Computed values

r2SCAN+rVV10 run on Cu3Au-type ZrPt3 finished: shear modulus = 116 GPa, elastic modulus (E) = 301 GPa
r2SCAN+rVV10 run on MgIr2Ga2 (space group P-3m1) finished: shear modulus = 24 GPa, elastic modulus (E) = 67 GPa